{"formula": "VNd₃O₄Se₃", "sg": "No. 6", "xc": "r2SCAN meta-GGA", "electron mass (at 13° from c) [m_e]": 1.2, "electron mass (at 13° from the normal to the bc plane) [m_e]": 4.2, "electron mass (along b) [m_e]": 7.7}